First-principles data

formula & case & theory & remark & result \\
\hline
bare (0001) β-Si$_{3}$N$_{4}$ & surface N atom (bonded to 2 Si, and to 2 B of the adsorbate; 0.1 Å below the adsorbate-free surface's top heavy atom) beside reacted B2H6 (split into B2H5 (on N and Si) and H (on Si)), adsorbed at an areal density of 0.67/nm² & r2SCAN on r2SCAN+rVV10 geometries & the surface is metastable, as it has a lower form; other products may be lower & ground-state Bader charge of N -2.30 e; atoms-in-molecules (AIM) charge on N with the core vacancy present and its charge counted -1.75 e \\
gaseous SnMe3I & name: iodotrimethyltin & G0W0@ωB97X-D3(BJ)//ωB97X-D3(BJ) & not checked against measurements & binding energy of the occupied level numbered 8 from the HOMO, degenerate sets counted once 22.2 eV; binding energy of the occupied level numbered 9 from the HOMO, degenerate sets counted once 22.7 eV \\
solid In(C9H16NO2)3 (C9H16NO2 has SMILES CCOCCN=C(C)C=C(C)[O-]) & molecular crystal, space group P21/c, 4 formula units per primitive cell, hypothetical packing copied from the Ga analogue & rev-vdW-DF2 & - & d$_{avg}$(In–O) 2.177 Å; d$_{avg}$(In–N) 2.241 Å; shortest intermolecular C···H distance 2.64 Å; shortest intermolecular H···H distance 2.20 Å; shortest intermolecular O···H distance 2.55 Å; shortest intermolecular In···C distance 4.38 Å \\
rhombohedral perovskite lanthanum aluminium oxide & calcium atom occupying an aluminum lattice site (Ca$_{Al}$) & DFT (r2SCAN) & - & closest calcium–oxygen distance, charge state 0 2.11 Å; Ca off-site displacement, q = 0 0.06 Å; closest calcium–oxygen distance, charge state -1 2.13 Å; Ca off-site displacement, q = -1 0.00 Å \\